| Formula | Symmetry | Case | Functional | Remark | Result |
|---|---|---|---|---|---|
| Ir5Pt | Cmmm | (100) surface, 5.8 Å film | HSEsol | - | calculated E<sub>gap</sub> 0.0 eV |
| hexagonal chromium disilicide | - | copper-for-silicon substitution, substitution level 1/18 | GGA-PBEsol | doubtful | substitution energy 1.1 eV |
| rhombohedral LaKSSe | R3m | (11-20)-oriented surface, film thickness 10.8 Å | HSE06 hybrid DFT | - | VBM depth below vacuum 4.8 eV |
| orthorhombic GaAlPt<sub>5</sub>Y | Fmm2 | - | GGA-PBEsol | - | mean atomic volume 16 Å³ per atom |